DFT results

## CuAuS2 [C2/m]
r²SCANh results
E_form: -0.14 eV per atom

## Sc5MgSi [P-1]
r2SCAN results
E_form: -0.24 eV per atom

## Ca3MoO5 [P21/c]
r2SCAN results
E_form: -2.81 eV per atom

## RbCeHgO3 [Cmmm]
r2SCAN results
E_form: -2.21 eV per atom

## NaCaHf2Ta4O12 [Pmmm]
r²SCANh results
E_form: -3.13 eV per atom

## CuAlBPN4 [I-4]
r2SCAN results
E_form: -0.78 eV per atom

## CsIO3 [P21/m]
r²SCANh results
E_form: -0.93 eV per atom
measured: CsIO3 (phase not stated): formation enthalpy -526.3 kJ/mol (298 K)

## NaPd2 [Fd-3m]
r2SCAN results
E_form: -0.18 eV per atom

## Mg9SiSb2N2 [P-3m1]
r²SCAN+rVV10 results
E_form: -0.56 eV per atom

## MoFe3Au3ZnSn [P4mm]
r2SCAN results
E_form: -0.02 eV per atom

## Nb3WC4 [Pmmn]
PBEsol results
E_form: -0.46 eV per atom

## Sr2YMnO5 [P4/nmm]
r²SCAN+U results
E_form: -3.04 eV per atom

## CsCoFeO4 [Pna21]
HSE06 results
E_form: -1.45 eV per atom

## YPtAuZn [F-43m]
r²SCAN+rVV10 results
E_form: -0.74 eV per atom

## ZrMoO5 [P21/c]
r2SCAN results
E_form: -2.78 eV per atom

## YMnC [P42/nnm]
r2SCAN results
E_form: -0.34 eV per atom

## ZnTa2O5 [C2/c]
r2SCAN results
E_form: -2.41 eV per atom

## CuMn2(PO4)3 [P-1]
HSE06 results
E_form: -1.95 eV per atom

## K18BiP5 [Cm]
r²SCAN+rVV10 results
E_form: -0.38 eV per atom

## V4MnNi10 [Immm]
r2SCAN results
E_form: -0.20 eV per atom

## CeNb2Sb4 [Cmmm]
r²SCAN+rVV10 results
E_form: -0.36 eV per atom

## Zr3Se5 [C2/m]
r²SCAN+rVV10 results
E_form: -1.60 eV per atom

## BaMnTaO5 [C2/m]
r²SCAN+U results
E_form: -2.96 eV per atom

## SrAcFeTaO6 [P21]
r²SCAN+U results
E_form: -3.17 eV per atom